Simulation summary

compound	symmetry	method	result
YInWO6	P4_2nm, no. 102	DFT (r2SCAN)	Raman shift Δν̃ of the most intense peak 834 1/cm; percent of the area under the Raman spectrum due to the strongest band 27; scattering efficiency of the most intense Raman band 190 ×10⁻⁹ per cm per sr; combined scattering efficiency of all Raman-active modes 710 ×10⁻⁹ per cm per sr; directionally averaged high-frequency permittivity 4.68
BaMg2Ga2N4	Cm, no. 8	DFT (r2SCAN)	optical dielectric constant 5.79; ε_ionic 10.4; refr. index 2.41; optical anisotropy Δn 0.049; reflectance R (hν < Eg) 0.170; electronic polarizability αe 17.7 Å³ per formula unit